Calculated properties

ωB97M-V/SMD//B3LYP-D4 predicts that the second intermediate in the aqueous cleavage of the Si-Si bond of SiF3-SiF3 (a cluster model of silicon) by HF2⁻ (3 further explicit waters, etchant at 1 mol/L, associative path; at this point: adduct) has a Si-Si Wiberg bond order (bond to the leaving group) of 0.72, a partial charge on the central Si from IAO population analysis of 1.71 e and an IAO charge on the leaving Si of 1.42 e.

ωB97X-D3(BJ) predicts that the formation of SiCl3 and GeH3Cl from SiCl4 and GeH3 via gas-phase abstraction has a reacting Si-Cl bond length in reactant 1 of 2.02 Å, a Mayer bond order of the reacting Si-Cl bond in the first reactant of 1.25 and a q_Hirshfeld(Si) in the first reactant of 0.34 e.

r2SCAN+rVV10 gives CF3 on the fully Si–H terminated Si(111) surface (molecular adsorbate, areal density 0.87 nm⁻²) (remark: not checked against measurements; at best metastable, as a reacted form is lower in r2SCAN+rVV10; a bond of the surface opens) an adsorption energy (negative if bound) of -0.37 eV.

HSE06-D3(BJ)//r2SCAN+rVV10 gives the reaction H2O(g) → OH* + H* (dissociative adsorption; OH goes to the Ge adatom and H to the Ge rest atom) at an adatom and the nearest rest atom (bare Ge and bare Ge) on clean Ge(111)-2×2 adatom surface (1.66 nm² simulation cell) (remark: r2SCAN+rVV10 missed its lab check on barriers) an activation energy from the adsorbed state of 0.75 eV, an ETS relative to separated reactants of 0.47 eV and an activation energy of the reverse reaction of 1.22 eV.